## bare (0001)-oriented cobalt surface, surface Co atom (bonded to 9 Co, and to Si of the adsorbate; level with the adsorbate-free surface's top heavy atom) beside the adsorbed product of the step SiH3(NiPr2) → SiH3* + NiPr2*, coverage 1.19 × 10¹⁴ cm⁻²
r²SCAN+rVV10 results
remark: the product may have lower forms
shortest Co–Co bond length: 2.37 Å
longest Co–Co bond length: 2.57 Å
d(Co–Si_ads): 2.23 Å